Formula & Symmetry & System & Theory & Computed bandgap [eV] & experimental value \\
\hline
BaZrO$_3$ & #140 & +4.5% shear strain between [110] and [001] & PBE0 & 5.3 & unstrained BaZrO3 (cubic perovskite, Pm-3m): band gap = 5.3 eV \\
InPO$_4$ & #63 & on the lattice of BiPO4 & GW (G0W0@PBEsol) & 2.4 & unstrained InPO4 (orthorhombic, Cmcm): band gap = 4.5 eV \\
ZrNbAl & #194 & - & LDA & 0.0 & - \\
ScAlN2 & P4/mmm & at 6 GPa & HSE06 & 1.8 & - \\
Sc$_2$AlP & #63 & - & HISS & 0.0 & - \\
Ni$_3$S & #63 & - & OFR2 & 0.0 & - \\
ZrNi3Si2 & P6/mmm & - & HISS & 0.0 & - \\
IrBiS & #29 & - & DD-r²SCANH & 1.1 & - \\
ordered Ge$_{0.75}$Si$_{0.25}$O$_2$ & #47 & - & LDA & 2.3 & - \\
Ba$_2$CoGa & #160 & +1% uniaxial strain along [11-20] & HSE06 & 0.0 & - \\
LiCN & #62 & - & HSE06 & 7.5 & - \\
NaCl$_2$F & #123 & - & TASK & 2.4 & - \\
Ti$_4$AlN$_2$S & #187 & on the lattice of Ti4AlC2S & HSE12s & 0.0 & - \\
HfTi$_2$Pt$_9$ & #164 & - & LDA & 0.0 & - \\
YTiNO$_2$ & #24 & - & HSE06 & 2.5 & - \\
ZrPdGe2 & P4/nmm & - & HSE06 & 0.0 & - \\